DFT results

β-Ga2O3 (C2/m), Ca on Ga's site next to interstitial H, on the Ga site with 6 O neighbours at a mean 2.00 Å, net spin 1 μB at charge +1 and 0 μB at charge 0 by DFT-HSE06 -> generalized coordinate change ΔQ, charge states +1/0 2.77 amu^½ Å, max. atomic displacement, +1/0 0.22 Å
4H-SiC (P63mc), Ge on Si's site next to a vacancy of C, on the hexagonal site of Si and the quasi-cubic site of C, net spin 0 μB at charge +2 and 1 μB at charge +1 by DFT-HSE06 -> generalized coordinate change ΔQ, charge states +2/+1 1.86 amu^½ Å, max. atomic displacement, +2/+1 0.18 Å
CuAu-I ordered InGaAs2 (P-4m2), Ta on Ga's site, net spin 0 μB at charge +2 and 1 μB at charge +1 by DFT-HSE06 -> generalized coordinate change ΔQ, charge states +2/+1 1.49 amu^½ Å, max. atomic displacement, +2/+1 0.05 Å
an Al vacancy near the interface of SiO2 on the polar faces of Al0.25Ga0.75N, 3.9 Å into the Al0.25Ga0.75N from interface 2, the N face, (000-1), of Al0.25Ga0.75N against SiO2, at a site bonded to 4 N by DFT-HSE06 (remark: one site in one model; not converged with the cell's size; this method missed its lab check; includes rebonding) -> offset ΔQ of the potential energy minima in the configuration coordinate diagram, 0/-2 5.4 amu^½ Å